Computed values

[r2SCAN] monoclinic ordered NbZr₀.₅Ti₀.₅Si₂ in #6: average distance from Nb to its 7 nearest neighbors = 2.678 Å